Q: What does rev-vdW-DF2 give for the band of the Si-H stretch of SiH bonded to Si (one mode per cell) at the reacting site after the step SiH3* → SiH* + H2(g) (at two bonded surface atoms (Si-SiH3 and Si-H)) on otherwise hydrogen-terminated Si(110) surface (1.3 nm² supercell) (remark: the product may have lower forms)?
A: The mean bond distance of the stretching bonds is 1.539 Å.

Q: What does r2SCAN+rVV10 give for the band of the O-C stretch of CH3 bonded to O (mixed with the antisymmetric Si-O stretch of O bonded to two Si; the lower in wavenumber of 2 such; one mode per cell) at the reacting site after the step O-H* + SiPh(OMe)3 → O-SiPh(OMe)2* + MeOH on a-SiO2 with 4.1 surface OH sites per nm² (1.5 nm² supercell) (remark: one small patch, and a learned potential made the glass; the product may have lower forms)?
A: The mean bond distance of the stretching bonds is 1.441 Å, the Cartesian harmonic force constant k coupling the two atoms along their bond is 19.1 eV/Å² and the weight of the assigned motion in the band is 33 %.